PBEsol gives In6GaN2As5 [R3m, #160] a theoretical density of 5.862 g cm⁻³, a nearest-neighbor distance averaged over all atoms of 2.398 Å, a lattice parameter along the a axis of 4.026 Å, a cell length c of 70.31 Å and a ⟨dNN⟩ (N site, 4-fold coordination) of 2.325 Å.
MS2 gives cubic PbTiO3 (at 16 gigapascals) a calculated energy band gap of 1.8 eV.
HSE06 gives ordered BaZr0.5Ti0.5O3 [Pmm2, #25] (+0.75% axial strain in the [001] direction) a calculated lowest direct bandgap of 4.302 eV.
revTPSS predicts that HfSi3O8 [Cmmm] has an electron band mass of 0.73 m_0.
PBE predicts that a sheet of GeSe (on the lattice of SnSe) has a lowest zone-centre optic mode frequency (negative when imaginary) of 70.62 cm-1.
r2SCAN predicts that BaAl4 [I4/mmm, #139] (+0.75% axial strain in the [001] direction) has a volume of 24 Å³ per atom.
PBEsol predicts that Sc2O3 [R3m] (at 4 GPa) has a relative enthalpy ΔH vs. the R-3c polymorph of 121.2 meV/atom.
PBEsol predicts that Fe9CoPd2 [P4/mmm, #123] has a volume of 12 Å³ per atom.